DFT results

Zr3CoGe2 (Pnma), (100) surface, 10.6 Å film / hybrid DFT (HSE06) (remark: doubtful: it includes the strain energy of another functional's geometry) / surface energy σ 1.78 J/m²
Zr3TaSi2 (Fmm2), (110) surface, 9.0 Å film / rMS-RPBEl (remark: doubtful: it includes the strain energy of another functional's geometry) / surface energy σ 2.21 J/m²
AgAl3Ni (11-20) (R3m), thickness t = 4.2 Å / DFT (LDA) (remark: doubtful: it includes the strain energy of another functional's geometry) / surface energy σ 1.40 J/m²
CRhTi2 (11-20) (R-3m), thickness t = 4.4 Å / DFT (r2SCAN) / surface energy σ 2.62 J/m²